| compound | symmetry | case | method | lowest q = 0 optical phonon frequency ν_opt (minus sign if imaginary) [cm-1] |
|---|---|---|---|---|
| SnGe₂SiO₈ | Immm | - | rigid-ion Morse (force field) | -165.2 |
| zinc-blende SiGe | F4̄3m | +2.4% (110) biaxial strain | GFN1-xTB (tight binding) | 299.6 |